wurtzite gallium(III) nitride [#186], complex formed by a Fe-for-Ga substitution and a Sc-for-Ga substitution, charge 0, spin 5/2, about C1 symmetry, nucleus: Ga with 4 N at 1.93 to 1.96 Å, 3.24 Å from the atom with the most spin | r²SCAN on HSE06 geometries | quadrupole coupling eQVzz/h of ⁶⁹Ga: 4.50 MHz | net spin on the atom (in its Voronoi cell): 0.011 electrons